Relaxed structures from a DFT study of Y at the Σ19 (116)[1-10] symmetric tilt grain boundary in bcc Mo

They can include metastable forms and reference structures, such as a clean host or a free molecule. Learned potentials proposed many of the starting structures, and made any amorphous part.

A periodic cell (Mo108Y), relaxed in r2SCAN with the first 14 atoms held:
109
Lattice="4.4559 6.867 0 -4.4559 6.867 0 0 0 28.1963" pbc="T T T"
Mo 1.114 2.808 0.49
Mo -1.114 4.983 0.503
Mo 1.114 9.675 0.49
Mo -1.114 11.85 0.503
Mo -3.342 7.111 1.03
Mo 1.114 7.111 1.03
Mo -1.114 2.448 1.872
Mo -1.114 9.315 1.872
Mo -1.114 6.894 26.593
Mo 3.342 6.894 26.593
Mo 1.114 4.845 27.133
Mo 1.114 11.712 27.133
Mo -1.114 2.544 27.307
Mo -1.114 9.411 27.307
Mo 1.116 4.704 2.183
Mo 1.115 11.571 2.183
Mo -1.113 6.807 2.611
Mo 3.343 6.808 2.612
Mo 1.115 2.083 3.296
Mo 1.114 8.95 3.296
Mo -1.113 4.304 3.706
Mo -1.114 11.171 3.709
Mo -3.342 6.454 4.194
Mo 1.115 6.455 4.194
Mo -1.113 1.745 4.771
Mo -1.113 8.612 4.772
Mo 1.116 3.933 5.24
Mo 1.114 10.8 5.24
Mo -1.113 6.103 5.718
Mo 3.343 6.104 5.717
Mo -3.341 8.259 6.263
Mo 1.115 8.259 6.263
Mo -1.113 3.573 6.753
Mo -1.113 10.433 6.762
Mo -3.344 5.741 7.255
Mo 1.116 5.741 7.255
Mo -1.114 7.898 7.787
Mo 3.342 7.901 7.785
Mo 1.113 3.21 8.287
Mo 1.116 10.077 8.287
Mo -1.113 5.383 8.781
Mo 3.342 5.376 8.777
Mo -3.349 7.552 9.283
Mo 1.122 7.552 9.283
Mo -1.113 2.862 9.8
Mo -1.113 9.701 9.825
Mo 1.12 5.017 10.262
Mo 1.11 11.884 10.262
Mo -1.112 7.185 10.832
Mo 3.343 7.21 10.842
Mo 1.115 2.487 11.34
Mo 1.116 9.354 11.339
Mo -1.113 4.712 11.812
Mo -1.112 11.534 11.788
Mo -3.378 6.866 12.278
Mo 1.153 6.868 12.279
Mo -1.113 2.182 12.872
Mo -1.115 8.811 12.941
Mo 1.158 4.329 13.186
Mo 1.071 11.195 13.187
Mo 1.023 1.952 14.631
Mo -1.113 4.081 14.624
Mo -2.341 6.535 14.626
Mo 0.115 6.536 14.626
Y 3.343 6.514 14.624
Mo 1.208 8.819 14.632
Mo -1.113 10.623 14.626
Mo 1.161 4.35 16.069
Mo 1.071 11.218 16.07
Mo -1.112 8.832 16.313
Mo -1.113 2.204 16.38
Mo -3.382 6.903 16.977
Mo 1.155 6.902 16.979
Mo -1.113 4.755 17.428
Mo -1.113 11.573 17.459
Mo 1.114 2.534 17.921
Mo 1.115 9.4 17.922
Mo -1.114 7.231 18.419
Mo 3.343 7.256 18.408
Mo 1.121 5.069 18.994
Mo 1.11 11.936 18.994
Mo -1.113 2.917 19.448
Mo -1.113 9.756 19.425
Mo -3.347 7.61 19.971
Mo 1.122 7.61 19.971
Mo -1.113 5.443 20.46
Mo 3.343 5.436 20.465
Mo 1.113 3.281 20.974
Mo 1.116 10.149 20.974
Mo -1.113 7.967 21.455
Mo 3.343 7.969 21.457
Mo -3.342 5.821 22.014
Mo 1.116 5.82 22.014
Mo -1.113 3.647 22.493
Mo -1.113 10.508 22.484
Mo -3.341 8.344 22.991
Mo 1.114 8.344 22.991
Mo -1.113 6.178 23.509
Mo 3.342 6.178 23.51
Mo 1.116 4.021 24.029
Mo 1.113 10.888 24.029
Mo -1.114 1.816 24.453
Mo -1.114 8.684 24.453
Mo -3.342 6.548 25.077
Mo 1.114 6.547 25.077
Mo -1.114 4.414 25.539
Mo -1.113 11.281 25.537
Mo 1.115 2.175 25.953
Mo 1.114 9.041 25.953

A periodic cell (Mo108), relaxed in r2SCAN with the first 14 atoms held:
108
Lattice="4.4559 6.867 0 -4.4559 6.867 0 0 0 28.1963" pbc="T T T"
Mo 1.114 2.808 0.49
Mo -1.114 4.983 0.503
Mo 1.114 9.675 0.49
Mo -1.114 11.85 0.503
Mo -3.342 7.111 1.03
Mo 1.114 7.111 1.03
Mo -1.114 2.448 1.872
Mo -1.114 9.315 1.872
Mo -1.114 6.894 26.593
Mo 3.342 6.894 26.593
Mo 1.114 4.845 27.133
Mo 1.114 11.712 27.133
Mo -1.114 2.544 27.307
Mo -1.114 9.411 27.307
Mo 1.115 4.704 2.187
Mo 1.115 11.572 2.186
Mo -1.113 6.809 2.62
Mo 3.342 6.809 2.617
Mo 1.114 2.086 3.303
Mo 1.115 8.954 3.303
Mo -1.114 4.307 3.715
Mo -1.114 11.172 3.715
Mo -3.342 6.457 4.203
Mo 1.114 6.458 4.203
Mo -1.114 1.75 4.778
Mo -1.114 8.616 4.782
Mo 1.115 3.935 5.25
Mo 1.115 10.802 5.25
Mo -1.114 6.107 5.731
Mo 3.342 6.106 5.725
Mo -3.34 8.262 6.278
Mo 1.114 8.262 6.278
Mo -1.114 3.577 6.769
Mo -1.113 10.437 6.773
Mo -3.341 5.745 7.271
Mo 1.114 5.745 7.271
Mo -1.113 7.902 7.81
Mo 3.342 7.906 7.796
Mo 1.114 3.215 8.303
Mo 1.115 10.081 8.303
Mo -1.113 5.393 8.802
Mo 3.342 5.383 8.776
Mo -3.342 7.556 9.31
Mo 1.115 7.556 9.311
Mo -1.113 2.864 9.825
Mo -1.113 9.702 9.841
Mo 1.117 5.022 10.28
Mo 1.113 11.889 10.28
Mo 3.343 7.209 10.836
Mo -1.112 7.192 10.884
Mo 1.117 2.473 11.362
Mo 1.114 9.341 11.361
Mo -1.113 4.721 11.823
Mo -1.113 11.548 11.758
Mo -3.424 6.869 12.326
Mo 1.198 6.871 12.327
Mo -1.112 2.117 12.911
Mo -1.114 8.926 13.022
Mo 1.149 4.301 13.184
Mo 1.08 11.166 13.185
Mo 1.056 1.968 14.637
Mo -1.113 4.069 14.624
Mo -2.34 6.538 14.626
Mo 0.114 6.538 14.626
Mo 1.175 8.835 14.636
Mo -1.113 11.055 14.623
Mo 1.153 4.331 16.071
Mo 1.078 11.198 16.072
Mo -1.112 8.957 16.228
Mo -1.113 2.149 16.348
Mo -3.42 6.912 16.934
Mo 1.194 6.91 16.935
Mo -1.114 4.768 17.418
Mo -1.113 11.598 17.488
Mo 1.116 2.528 17.903
Mo 1.113 9.394 17.902
Mo -1.114 7.245 18.369
Mo 3.342 7.263 18.413
Mo 1.119 5.08 18.978
Mo 1.111 11.947 18.978
Mo -1.113 2.924 19.425
Mo -1.112 9.761 19.41
Mo -3.34 7.618 19.947
Mo 1.115 7.618 19.947
Mo -1.113 5.457 20.44
Mo 3.343 5.447 20.466
Mo 1.114 3.29 20.96
Mo 1.115 10.158 20.961
Mo -1.113 7.973 21.434
Mo 3.343 7.978 21.447
Mo -3.34 5.829 22.001
Mo 1.114 5.829 22
Mo -1.113 3.654 22.478
Mo -1.113 10.514 22.474
Mo -3.34 8.35 22.978
Mo 1.114 8.35 22.979
Mo -1.113 6.184 23.499
Mo 3.342 6.183 23.505
Mo 1.115 4.025 24.021
Mo 1.114 10.893 24.021
Mo -1.113 1.822 24.448
Mo -1.113 8.689 24.445
Mo -3.341 6.551 25.069
Mo 1.114 6.551 25.069
Mo -1.113 4.417 25.533
Mo -1.113 11.284 25.532
Mo 1.114 2.178 25.946
Mo 1.115 9.045 25.947

A periodic cell (Mo107Y), relaxed in r2SCAN with the first 14 atoms held:
108
Lattice="4.4559 6.867 0 -4.4559 6.867 0 0 0 28.1963" pbc="T T T"
Mo 1.114 2.808 0.49
Mo -1.114 4.983 0.503
Mo 1.114 9.675 0.49
Mo -1.114 11.85 0.503
Mo -3.342 7.111 1.03
Mo 1.114 7.111 1.03
Mo -1.114 2.448 1.872
Mo -1.114 9.315 1.872
Mo -1.114 6.894 26.593
Mo 3.342 6.894 26.593
Mo 1.114 4.845 27.133
Mo 1.114 11.712 27.133
Mo -1.114 2.544 27.307
Mo -1.114 9.411 27.307
Mo 1.115 4.703 2.196
Mo 1.115 11.57 2.197
Mo -1.114 6.809 2.631
Mo 3.342 6.808 2.632
Mo 1.115 2.084 3.312
Mo 1.113 8.951 3.312
Mo -1.114 4.301 3.727
Mo -1.114 11.167 3.73
Mo -3.342 6.454 4.219
Mo 1.114 6.454 4.219
Mo -1.113 1.745 4.799
Mo -1.113 8.611 4.795
Mo 1.116 3.932 5.27
Mo 1.113 10.798 5.27
Mo -1.113 6.103 5.752
Mo 3.342 6.103 5.754
Mo -3.342 8.258 6.299
Mo 1.115 8.258 6.299
Mo -1.114 3.567 6.794
Mo -1.114 10.433 6.802
Mo -3.343 5.739 7.295
Mo 1.115 5.739 7.295
Mo -1.114 7.893 7.836
Mo 3.342 7.893 7.842
Mo 1.115 3.204 8.331
Mo 1.114 10.071 8.331
Mo -1.113 5.376 8.825
Mo 3.342 5.377 8.829
Mo -3.347 7.546 9.351
Mo 1.121 7.545 9.351
Mo -1.113 2.845 9.852
Mo -1.113 9.706 9.883
Mo 1.121 5.039 10.318
Mo 1.108 11.906 10.318
Mo -1.113 7.179 10.907
Mo 3.343 7.198 10.944
Mo 1.124 2.467 11.399
Mo 1.107 9.334 11.399
Mo -1.113 4.677 11.82
Mo -1.114 11.559 11.829
Mo -3.284 6.86 12.441
Mo 1.059 6.861 12.442
Mo -1.113 2.141 12.933
Mo -1.114 8.876 13.01
Mo 1.127 4.348 13.216
Mo 1.101 11.214 13.216
Mo 1.095 1.889 14.612
Mo -1.113 4.072 14.596
Y 3.342 6.54 14.643
Mo 1.135 8.758 14.614
Mo -1.113 10.722 14.605
Mo -1.113 6.604 15.11
Mo 1.112 4.407 16.002
Mo 1.117 11.275 16.002
Mo -1.114 2.188 16.322
Mo -1.113 8.994 16.337
Mo -3.294 6.913 16.817
Mo 1.066 6.913 16.817
Mo -1.113 4.731 17.434
Mo -1.114 11.623 17.415
Mo 1.112 2.551 17.863
Mo 1.116 9.419 17.864
Mo -1.114 7.254 18.341
Mo 3.342 7.271 18.326
Mo 1.117 5.107 18.931
Mo 1.112 11.974 18.931
Mo -1.113 2.924 19.406
Mo -1.113 9.792 19.387
Mo -3.348 7.625 19.902
Mo 1.122 7.625 19.902
Mo -1.114 5.463 20.423
Mo 3.343 5.462 20.423
Mo 1.113 3.295 20.933
Mo 1.115 10.162 20.933
Mo -1.114 7.981 21.415
Mo 3.342 7.983 21.415
Mo -3.343 5.835 21.975
Mo 1.116 5.835 21.975
Mo -1.113 3.659 22.46
Mo -1.113 10.527 22.455
Mo -3.34 8.356 22.958
Mo 1.113 8.357 22.959
Mo -1.113 6.19 23.483
Mo 3.343 6.191 23.482
Mo 1.115 4.031 24.005
Mo 1.114 10.898 24.005
Mo -1.114 1.826 24.431
Mo -1.114 8.694 24.433
Mo -3.341 6.554 25.055
Mo 1.115 6.554 25.055
Mo -1.113 4.42 25.527
Mo -1.113 11.287 25.525
Mo 1.115 2.179 25.937
Mo 1.114 9.045 25.938

A periodic cell (Mo107Y), relaxed in r2SCAN with the first 14 atoms held:
108
Lattice="4.4559 6.867 0 -4.4559 6.867 0 0 0 28.1963" pbc="T T T"
Mo 1.114 2.808 0.49
Mo -1.114 4.983 0.503
Mo 1.114 9.675 0.49
Mo -1.114 11.85 0.503
Mo -3.342 7.111 1.03
Mo 1.114 7.111 1.03
Mo -1.114 2.448 1.872
Mo -1.114 9.315 1.872
Mo -1.114 6.894 26.593
Mo 3.342 6.894 26.593
Mo 1.114 4.845 27.133
Mo 1.114 11.712 27.133
Mo -1.114 2.544 27.307
Mo -1.114 9.411 27.307
Mo 1.114 4.683 2.199
Mo 1.114 11.55 2.199
Mo -1.115 6.783 2.627
Mo 3.341 6.783 2.628
Mo 1.113 2.042 3.31
Mo 1.113 8.908 3.312
Mo -1.115 4.257 3.73
Mo -1.116 11.124 3.73
Mo -3.344 6.4 4.221
Mo 1.112 6.401 4.222
Mo -1.116 8.544 4.785
Mo 3.342 8.544 4.785
Mo 1.113 3.855 5.272
Mo 1.113 10.721 5.267
Mo -1.114 6.022 5.745
Mo 3.338 6.021 5.745
Mo -3.344 8.159 6.303
Mo 1.112 8.16 6.306
Mo -1.117 3.467 6.792
Mo -1.114 10.334 6.792
Mo -3.344 5.631 7.294
Mo 1.112 5.629 7.295
Mo -1.108 7.782 7.822
Mo 3.332 7.782 7.822
Mo 1.112 3.078 8.334
Mo 1.111 9.946 8.32
Mo -1.114 5.252 8.797
Mo 3.337 5.253 8.797
Mo -3.343 7.389 9.362
Mo 1.112 7.404 9.387
Mo -1.122 2.683 9.856
Mo -1.109 9.55 9.856
Mo 1.112 4.878 10.31
Mo 1.112 11.73 10.294
Mo -1.154 7.027 10.897
Mo 3.378 7.027 10.896
Mo 1.111 2.227 11.362
Mo 1.113 9.157 11.412
Mo -1.125 4.518 11.732
Mo -1.107 11.384 11.731
Mo -3.345 6.689 12.55
Mo -1.152 1.939 13.079
Mo 1.112 3.895 13.117
Y 1.112 6.57 13.092
Mo -1.08 8.805 13.08
Mo 1.111 11.036 13.148
Mo -1.089 4.266 14.524
Mo -1.142 11.135 14.524
Mo 1.113 1.954 14.655
Mo 1.112 8.98 14.77
Mo -1.189 6.782 15.268
Mo 3.412 6.782 15.268
Mo 1.113 4.602 15.908
Mo 1.113 11.438 15.929
Mo -1.102 2.362 16.319
Mo -1.129 9.228 16.319
Mo -3.343 7.075 16.806
Mo 1.112 7.103 16.767
Mo -1.106 4.925 17.413
Mo -1.125 11.793 17.413
Mo 1.112 2.717 17.836
Mo 1.112 9.591 17.874
Mo -1.11 7.422 18.365
Mo 3.333 7.422 18.365
Mo -3.344 5.245 18.907
Mo 1.112 5.246 18.9
Mo -1.115 3.064 19.393
Mo -1.115 9.931 19.393
Mo -3.343 7.75 19.889
Mo 1.113 7.75 19.882
Mo -1.114 5.587 20.425
Mo 3.34 5.587 20.425
Mo 1.113 3.408 20.922
Mo 1.113 10.277 20.932
Mo -1.115 8.096 21.424
Mo 3.34 8.097 21.423
Mo -3.343 5.934 21.968
Mo 1.113 5.935 21.966
Mo -1.113 3.753 22.455
Mo -1.116 10.62 22.455
Mo -3.342 8.439 22.949
Mo 1.113 8.439 22.946
Mo -1.114 6.262 23.485
Mo 3.342 6.263 23.485
Mo 1.114 4.095 24
Mo 1.113 10.961 24.004
Mo -1.113 1.884 24.433
Mo -1.116 8.751 24.433
Mo -3.342 6.597 25.056
Mo 1.113 6.597 25.055
Mo -1.114 4.457 25.528
Mo -1.114 11.323 25.529
Mo 1.113 2.214 25.93
Mo 1.114 9.08 25.93

A periodic cell (Mo107Y), relaxed in r2SCAN with the first 14 atoms held:
108
Lattice="4.4559 6.867 0 -4.4559 6.867 0 0 0 28.1963" pbc="T T T"
Mo 1.114 2.808 0.49
Mo -1.114 4.983 0.503
Mo 1.114 9.675 0.49
Mo -1.114 11.85 0.503
Mo -3.342 7.111 1.03
Mo 1.114 7.111 1.03
Mo -1.114 2.448 1.872
Mo -1.114 9.315 1.872
Mo -1.114 6.894 26.593
Mo 3.342 6.894 26.593
Mo 1.114 4.845 27.133
Mo 1.114 11.712 27.133
Mo -1.114 2.544 27.307
Mo -1.114 9.411 27.307
Mo 1.114 4.722 2.194
Mo 1.114 11.589 2.195
Mo -1.115 6.834 2.629
Mo 3.342 6.835 2.628
Mo 1.114 2.129 3.321
Mo 1.114 8.996 3.322
Mo -1.115 4.351 3.723
Mo -1.114 11.218 3.723
Mo -3.343 6.511 4.223
Mo 1.113 6.511 4.222
Mo -1.115 1.815 4.797
Mo -1.113 8.683 4.796
Mo 1.114 4.008 5.271
Mo 1.114 10.874 5.275
Mo -1.114 6.186 5.748
Mo 3.341 6.187 5.748
Mo -3.342 8.352 6.314
Mo 1.114 8.352 6.31
Mo -1.116 3.674 6.794
Mo -1.112 10.541 6.795
Mo 1.114 5.85 7.308
Mo -3.342 5.852 7.31
Mo -1.114 8.023 7.824
Mo 3.342 8.023 7.825
Mo 1.114 3.334 8.333
Mo 1.114 10.199 8.345
Mo -1.115 5.519 8.821
Mo 3.343 5.519 8.821
Mo -3.341 7.682 9.378
Mo 1.115 7.682 9.372
Mo -1.113 2.999 9.86
Mo -1.113 9.866 9.86
Mo -3.341 5.184 10.359
Mo 1.115 5.181 10.352
Mo -1.119 7.362 10.892
Mo 3.349 7.362 10.892
Mo 1.115 2.662 11.387
Mo 1.115 9.521 11.429
Mo -1.124 4.87 11.834
Mo -1.103 11.736 11.834
Mo 1.115 7.022 12.459
Mo -3.341 7.055 12.501
Mo -1.13 2.31 12.937
Mo -1.097 9.176 12.938
Mo 1.115 4.517 13.316
Mo 1.115 11.425 13.343
Mo -1.028 6.745 13.997
Mo 3.258 6.746 13.996
Mo 1.115 2.107 14.5
Mo 1.114 8.793 14.648
Mo -1.148 4.228 14.72
Mo -1.079 11.097 14.72
Mo 1.114 4.252 16.092
Mo 1.114 10.801 16.141
Mo -1.068 1.984 16.197
Y -3.342 6.606 16.161
Mo -1.159 8.85 16.196
Mo 1.114 6.761 16.742
Mo -1.101 4.602 17.51
Mo -1.128 11.468 17.51
Mo 1.113 2.374 17.847
Mo 1.115 9.178 17.92
Mo -1.081 7.112 18.36
Mo 3.308 7.112 18.361
Mo 1.114 4.953 18.965
Mo 1.113 11.83 18.95
Mo -1.105 2.773 19.399
Mo -1.123 9.64 19.399
Mo -3.342 7.493 19.876
Mo 1.114 7.482 19.908
Mo -1.117 5.345 20.447
Mo 3.345 5.345 20.446
Mo 1.114 3.186 20.945
Mo 1.114 10.051 20.936
Mo -1.123 7.881 21.424
Mo 3.351 7.881 21.425
Mo -3.341 5.737 21.981
Mo 1.115 5.74 21.981
Mo -1.112 3.567 22.46
Mo -1.116 10.434 22.46
Mo -3.342 8.269 22.956
Mo 1.114 8.269 22.96
Mo -1.115 6.119 23.489
Mo 3.344 6.119 23.489
Mo 1.115 3.965 24.01
Mo 1.114 10.833 24.006
Mo -1.114 1.769 24.442
Mo -1.113 8.636 24.442
Mo -3.342 6.513 25.051
Mo 1.115 6.514 25.052
Mo -1.114 4.385 25.521
Mo -1.113 11.251 25.522
Mo 1.115 2.145 25.938
Mo 1.115 9.012 25.943

A periodic cell (Mo107Y), relaxed in r2SCAN with the first 14 atoms held:
108
Lattice="4.4559 6.867 0 -4.4559 6.867 0 0 0 28.1963" pbc="T T T"
Mo 1.114 2.808 0.49
Mo -1.114 4.983 0.503
Mo 1.114 9.675 0.49
Mo -1.114 11.85 0.503
Mo -3.342 7.111 1.03
Mo 1.114 7.111 1.03
Mo -1.114 2.448 1.872
Mo -1.114 9.315 1.872
Mo -1.114 6.894 26.593
Mo 3.342 6.894 26.593
Mo 1.114 4.845 27.133
Mo 1.114 11.712 27.133
Mo -1.114 2.544 27.307
Mo -1.114 9.411 27.307
Mo 1.114 4.663 2.204
Mo 1.115 11.531 2.204
Mo -1.114 6.761 2.625
Mo 3.342 6.762 2.621
Mo 1.114 2.005 3.298
Mo 1.114 8.871 3.298
Mo -1.114 4.217 3.733
Mo -1.114 11.083 3.728
Mo -3.34 6.353 4.215
Mo 1.112 6.353 4.215
Mo -1.113 8.48 4.783
Mo 3.342 8.48 4.778
Mo 1.116 3.787 5.267
Mo 1.113 10.655 5.267
Mo -1.113 5.952 5.737
Mo 3.342 5.952 5.736
Mo -3.332 8.084 6.293
Mo 1.106 8.084 6.293
Mo -1.114 3.385 6.788
Mo -1.114 10.254 6.782
Mo -3.338 5.539 7.278
Mo 1.111 5.539 7.278
Mo -1.113 7.676 7.845
Mo 3.343 7.666 7.803
Mo 1.127 2.955 8.322
Mo 1.103 9.823 8.322
Mo -1.113 5.135 8.777
Mo -1.114 11.999 8.765
Mo -3.363 7.277 9.346
Mo 1.137 7.277 9.345
Mo -1.114 2.469 9.782
Mo -1.112 9.401 9.882
Mo 1.134 4.762 10.229
Mo 1.095 11.631 10.23
Mo 3.341 6.902 10.945
Mo 1.169 2.083 11.489
Mo 1.06 8.951 11.489
Mo -1.113 4.036 11.586
Y -1.112 6.696 11.564
Mo -1.114 11.28 11.663
Mo -1.114 1.927 13.023
Mo 1.075 4.203 13.014
Mo 1.153 11.068 13.014
Mo -1.113 8.992 13.21
Mo -3.458 6.716 13.698
Mo 1.228 6.716 13.7
Mo -1.114 4.517 14.393
Mo -1.114 11.323 14.432
Mo 1.093 2.251 14.777
Mo 1.134 9.119 14.778
Mo -1.115 7.002 15.212
Mo 3.341 6.963 15.259
Mo 1.1 4.796 15.896
Mo 1.128 11.664 15.895
Mo -1.115 2.579 16.292
Mo -1.114 9.452 16.337
Mo -3.335 7.282 16.824
Mo 1.106 7.282 16.824
Mo -1.115 5.097 17.369
Mo -1.114 11.959 17.379
Mo 1.113 2.903 17.862
Mo 1.114 9.77 17.862
Mo -1.114 7.582 18.34
Mo 3.342 7.582 18.347
Mo -3.34 5.409 18.902
Mo 1.112 5.409 18.902
Mo -1.114 3.215 19.378
Mo -1.114 10.084 19.391
Mo -3.342 7.899 19.901
Mo 1.114 7.899 19.901
Mo -1.114 5.719 20.411
Mo 3.342 5.716 20.414
Mo 1.111 3.535 20.93
Mo 1.116 10.402 20.93
Mo -1.114 8.208 21.41
Mo 3.341 8.208 21.413
Mo -3.342 6.037 21.969
Mo 1.115 6.037 21.969
Mo -1.114 3.847 22.448
Mo -1.114 10.714 22.453
Mo -3.342 8.526 22.951
Mo 1.115 8.526 22.95
Mo -1.114 6.338 23.483
Mo 3.342 6.337 23.484
Mo 1.114 4.163 24.003
Mo 1.114 11.03 24.003
Mo -1.114 1.945 24.426
Mo -1.114 8.812 24.427
Mo -3.342 6.639 25.063
Mo 1.114 6.639 25.064
Mo -1.113 4.489 25.528
Mo -1.113 11.357 25.53
Mo 1.114 2.245 25.931
Mo 1.115 9.113 25.931

A slab (Mo107Y), relaxed in r2SCAN with the first 14 atoms held:
108
Lattice="4.4559 6.867 0 -4.4559 6.867 0 0 0 39.98" pbc="T T F"
Mo -1.113 6.954 18.646
Mo 3.343 6.954 18.646
Mo 1.115 4.88 19.193
Mo 1.115 11.747 19.193
Mo -1.113 2.616 19.312
Mo -1.113 9.483 19.312
Mo 1.115 2.745 20.704
Mo -1.113 4.949 20.741
Mo 1.115 9.612 20.704
Mo -1.113 11.816 20.741
Mo -3.341 7.062 21.288
Mo 1.115 7.062 21.288
Mo -1.113 2.389 22.086
Mo -1.113 9.256 22.086
Mo -1.113 4.168 6.5
Mo -1.113 11.035 6.5
Mo 1.115 1.924 6.999
Mo 1.115 8.791 6.999
Mo -1.113 6.514 7.423
Mo 3.343 6.514 7.423
Mo 1.115 4.424 7.795
Mo 1.115 11.291 7.795
Mo -1.113 2.306 8.275
Mo -1.113 9.173 8.275
Mo -3.341 6.994 8.815
Mo 1.115 6.993 8.815
Mo -1.113 4.834 9.397
Mo -1.113 11.701 9.397
Mo 1.115 2.667 9.897
Mo 1.115 9.534 9.897
Mo -1.113 7.354 10.406
Mo 3.343 7.354 10.406
Mo -3.341 5.182 10.884
Mo 1.115 5.182 10.884
Mo -1.113 3.004 11.396
Mo -1.113 9.871 11.396
Mo -3.341 7.703 11.907
Mo 1.115 7.703 11.907
Mo -1.113 5.542 12.44
Mo 3.343 5.543 12.44
Mo 1.115 3.381 12.954
Mo 1.115 10.248 12.954
Mo -1.113 8.07 13.436
Mo 3.343 8.07 13.436
Mo -3.341 5.912 13.974
Mo 1.115 5.912 13.974
Mo -1.113 3.74 14.47
Mo -1.113 10.607 14.47
Mo -3.341 8.427 14.959
Mo 1.115 8.427 14.959
Mo -1.113 6.262 15.511
Mo 3.343 6.262 15.511
Mo 1.115 4.109 16.023
Mo 1.115 10.976 16.023
Mo -1.113 1.898 16.448
Mo -1.113 8.765 16.448
Mo -3.341 6.626 17.087
Mo 1.115 6.626 17.087
Mo -1.113 4.5 17.547
Mo -1.113 11.367 17.548
Mo 1.115 2.258 17.933
Mo 1.115 9.125 17.933
Mo 1.115 4.638 22.428
Mo 1.116 11.505 22.428
Mo -1.113 6.749 22.878
Mo 3.343 6.748 22.874
Mo 1.114 2.022 23.544
Mo 1.116 8.889 23.544
Mo -1.113 4.237 23.959
Mo -1.113 11.102 23.966
Mo -3.342 6.389 24.46
Mo 1.116 6.388 24.46
Mo -1.113 8.55 25.031
Mo 3.343 8.547 25.036
Mo 1.116 3.866 25.505
Mo 1.114 10.733 25.505
Mo -1.113 6.037 26.008
Mo 3.343 6.037 26.001
Mo -3.338 8.194 26.543
Mo 1.113 8.194 26.542
Mo -1.113 3.502 27.033
Mo -1.113 10.366 27.047
Mo -3.34 5.669 27.54
Mo 1.114 5.669 27.54
Mo -1.113 7.831 28.068
Mo 3.343 7.828 28.078
Mo 1.122 3.135 28.573
Mo 1.108 10.002 28.573
Mo -1.113 5.318 29.095
Mo 3.343 5.3 29.084
Mo -3.348 7.485 29.57
Mo 1.122 7.485 29.57
Mo -1.113 2.803 30.099
Mo -1.113 9.628 30.162
Mo 1.12 4.947 30.579
Mo 1.11 11.814 30.579
Mo -1.113 7.092 31.146
Mo 3.343 7.095 31.149
Mo 1.087 2.433 31.679
Mo 1.143 9.3 31.679
Mo -1.113 4.575 32.189
Mo -1.113 11.434 32.171
Mo -3.375 6.664 32.526
Mo 1.149 6.664 32.526
Mo -1.113 2.112 32.988
Mo 1.13 4.299 33.467
Mo 1.1 11.166 33.467
Y -1.113 8.704 33.712

A slab (Mo107Y), relaxed in r2SCAN with the first 14 atoms held:
108
Lattice="4.4559 6.867 0 -4.4559 6.867 0 0 0 39.98" pbc="T T F"
Mo -1.113 6.954 18.646
Mo 3.343 6.954 18.646
Mo 1.115 4.88 19.193
Mo 1.115 11.747 19.193
Mo -1.113 2.616 19.312
Mo -1.113 9.483 19.312
Mo 1.115 2.745 20.704
Mo -1.113 4.949 20.741
Mo 1.115 9.612 20.704
Mo -1.113 11.816 20.741
Mo -3.341 7.062 21.288
Mo 1.115 7.062 21.288
Mo -1.113 2.389 22.086
Mo -1.113 9.256 22.086
Mo -1.113 4.172 6.5
Mo -1.113 11.039 6.5
Mo 1.115 1.928 6.999
Mo 1.115 8.795 6.999
Mo -1.113 6.518 7.424
Mo 3.343 6.518 7.424
Mo 1.115 4.428 7.796
Mo 1.115 11.295 7.796
Mo -1.113 2.31 8.276
Mo -1.113 9.177 8.276
Mo -3.341 6.997 8.816
Mo 1.115 6.997 8.816
Mo -1.113 4.837 9.397
Mo -1.113 11.704 9.397
Mo 1.115 2.67 9.897
Mo 1.115 9.537 9.897
Mo -1.113 7.357 10.406
Mo 3.343 7.357 10.406
Mo -3.341 5.186 10.884
Mo 1.115 5.185 10.884
Mo -1.113 3.007 11.396
Mo -1.113 9.874 11.396
Mo -3.341 7.706 11.907
Mo 1.115 7.706 11.907
Mo -1.113 5.545 12.44
Mo 3.343 5.545 12.44
Mo 1.115 3.384 12.954
Mo 1.115 10.251 12.954
Mo -1.113 8.072 13.436
Mo 3.343 8.072 13.436
Mo -3.341 5.914 13.975
Mo 1.115 5.914 13.975
Mo -1.113 3.741 14.47
Mo -1.113 10.608 14.47
Mo -3.341 8.429 14.959
Mo 1.115 8.429 14.959
Mo -1.113 6.263 15.511
Mo 3.343 6.263 15.511
Mo 1.115 4.11 16.024
Mo 1.115 10.977 16.023
Mo -1.113 1.898 16.449
Mo -1.113 8.765 16.449
Mo -3.341 6.626 17.087
Mo 1.115 6.626 17.088
Mo -1.113 4.5 17.547
Mo -1.113 11.367 17.547
Mo 1.115 2.258 17.934
Mo 1.115 9.125 17.934
Mo 1.115 4.636 22.434
Mo 1.115 11.503 22.433
Mo -1.114 6.749 22.869
Mo 3.343 6.749 22.869
Mo 1.115 2.024 23.547
Mo 1.115 8.888 23.54
Mo -1.114 4.239 23.959
Mo -1.112 11.106 23.959
Mo -3.341 6.389 24.463
Mo 1.115 6.386 24.465
Mo -1.114 8.549 25.033
Mo 3.344 8.549 25.033
Mo 1.115 3.864 25.512
Mo 1.115 10.731 25.514
Mo -1.113 6.038 25.996
Mo 3.343 6.038 25.996
Mo -3.341 8.194 26.548
Mo 1.115 8.196 26.531
Mo -1.111 3.504 27.026
Mo -1.116 10.371 27.026
Mo -3.341 5.664 27.547
Mo 1.115 5.671 27.563
Mo -1.117 7.826 28.075
Mo 3.347 7.826 28.074
Mo 1.115 3.136 28.593
Mo 1.115 9.991 28.585
Mo -1.108 5.312 29.083
Mo 3.337 5.312 29.083
Mo -3.341 7.48 29.587
Mo 1.115 7.48 29.551
Mo -1.113 2.781 30.076
Mo -1.113 9.648 30.077
Mo 1.115 11.82 30.596
Mo 1.115 4.95 30.679
Mo -1.113 7.105 31.155
Mo 3.343 7.105 31.155
Mo 1.115 2.398 31.685
Mo 1.115 9.271 31.683
Mo -1.139 4.549 32.15
Mo -1.088 11.416 32.15
Mo 1.115 6.742 32.489
Mo -3.341 6.632 32.552
Mo -1.071 2.164 32.989
Mo -1.154 9.031 32.989
Mo 1.114 11.086 33.469
Y 1.115 4.247 34.116
